Calculated properties

- the transition state of the gas-phase protolysis Rh(CH2CHCHCH2)Cp + HCl → Rh(CH2CHCHCH2)Cl + CpH, singlet path: ωB97X-D3(BJ) Rh-C distance (breaking bond) 2.24 Å, Rh-C Mayer bond order (breaking bond) 1.07, H-Cl distance (breaking bond) 1.34 Å, H-Cl Mayer bond order (breaking bond) 0.79, Rh-Cl distance (forming bond) 2.64 Å, Rh-Cl Mayer bond order (forming bond) 0.31
- post-reactive complex in the gas-phase reaction of Rh(CH2CHCH2)3 with PH3 to give Rh(CH2CHCH2)2(PH2) and CH3CHCH2, in the singlet electronic state: ωB97X-D3(BJ) Rh-C distance (bond that the reaction breaks) 2.22 Å, Rh-C Mayer bond order (bond that the reaction breaks) 1.01, H-P distance (bond that the reaction breaks) 4.23 Å, H-P Mayer bond order (bond that the reaction breaks) 0.00, Rh-P distance (bond that the reaction forms) 2.36 Å, Rh-P Mayer bond order (bond that the reaction forms) 0.90
- transition state of the gas-phase ligand exchange Rh(EtCp)(CO)2 + AlH3 → RhH(CO)2 + AlH2(EtCp), step 2 of 2 on the singlet surface: ωB97X-D3(BJ) Rh-C distance (bond that the reaction breaks) 2.36 Å, Rh-C Mayer bond order (bond that the reaction breaks) 0.67, Al-H distance (bond that the reaction breaks) 1.80 Å, Al-H Mayer bond order (bond that the reaction breaks) 0.40, Rh-H distance (bond that the reaction forms) 1.69 Å, Rh-H Mayer bond order (bond that the reaction forms) 0.51